FeIr7 (space group I4/mmm, no. 139), copper atom occupying an iron lattice site (Cu_Fe), 1/4 substitution; HSEsol; density of states within about 0.4 eV of the Fermi level 0.579 states/eV per atom; spin polarisation near the Fermi level -4.02 %; net spin moment of the cell 4.83 μB; largest spin moment on one atom 3.715 μB
Li2IrI3Br3 (space group P1); rVV10; density of states within about 0.4 eV of the Fermi level 0.647 states/eV per atom; shear modulus (Hill average) 6.45 GPa; Young's modulus (Hill average) 17.47 GPa; highest zone-centre vibration of the computed cell 272.0 cm⁻¹; energy of mixing from Li2IrBr6 and Li2IrI6 in the P-31m structure -1.571 meV/atom; Poisson's ratio (Hill average) 0.354
Mg3CuAl3Ge2 (space group P31m, no. 157), nickel atom occupying a germanium lattice site (Ni_Ge), 1/6 substitution; optB86b-vdW; density of states within about 0.4 eV of the Fermi level 0.279 states/eV per atom
Sr2BeP2 (space group Cmc21); PBEsol; density of states within about 0.4 eV of the Fermi level 0.103 states/eV per atom
Zr5N5O2 (space group C2/m), neutral N vacancy (5-fold site), 36-atom cell; HSE06 (remark: doubtful: the average over energy may be far from the value at the Fermi level itself, and can even change the other way); density of states within about 0.4 eV of the Fermi level 0.075 states/eV per atom
chromium gallium carbide MAX phase (space group P6_3/mmc, no. 194), mercury atom occupying a gallium lattice site (Hg_Ga), 1/8 substitution; LDA; density of states within about 0.4 eV of the Fermi level 1.036 states/eV per atom; net spin moment of the cell 0.014 μB; largest spin moment on one atom 0.037 μB
MnFe8Pt3 (space group P2/m), Pb substituting for Pt (next to 11 Fe and 1 Mn), 1 in 6; HSE06 (remark: not the ground state); density of states within about 0.4 eV of the Fermi level 0.308 states/eV per atom; spin polarisation near the Fermi level -40.37 %; net spin moment of the cell 57.58 μB; largest spin moment on one atom 3.967 μB
HfZn3Al3 (space group R-3m, no. 166); r2SCAN; density of states within about 0.4 eV of the Fermi level 0.315 states/eV per atom; shear modulus (Hill average) 55.45 GPa; Young's modulus (Hill average) 137.6 GPa; elastic constant C11 197.8 GPa; elastic constant C12 48.29 GPa; elastic constant C13 39.36 GPa
Ca3Ir4Ge4 (space group I-43m, no. 217), neutral antisite germanium on the iridium sublattice (Ge_Ir), simulation box of 33 atoms; PBEsol; density of states within about 0.4 eV of the Fermi level 0.291 states/eV per atom
La3GeS2 (space group P-3m1), Si substituting for Ge, 1 in 4; r2SCAN; density of states within about 0.4 eV of the Fermi level 0.427 states/eV per atom
La2PTe (space group R-3m), S substituting for Te, 1 in 7; HSE12; density of states within about 0.4 eV of the Fermi level 0.319 states/eV per atom
L12 Pt3In, gold atom occupying an indium lattice site (Au_In), 1/8 substitution; r2SCAN+rVV10; density of states within about 0.4 eV of the Fermi level 0.738 states/eV per atom
YSi3 (space group I4/mmm, no. 139), titanium atom occupying an yttrium lattice site (Ti_Y) (site 2 of 2), Ti doping level: 12.5%; LDA; density of states within about 0.4 eV of the Fermi level 0.415 states/eV per atom
Ni5AsTeSe (space group Cmcm, no. 63); r2SCAN+D3(BJ); density of states within about 0.4 eV of the Fermi level 0.695 states/eV per atom; energy of mixing from Ni5AsTe2 and Ni5AsSe2 in the I4/mmm structure 1.226 meV/atom
Zr2BTe (space group P63/mmc), neutral B vacancy, 32-atom cell; r2SCAN+SOC; density of states within about 0.4 eV of the Fermi level 0.410 states/eV per atom
CsZn4PAs2 (space group P4/mmm); PBEsol; density of states within about 0.4 eV of the Fermi level 0.090 states/eV per atom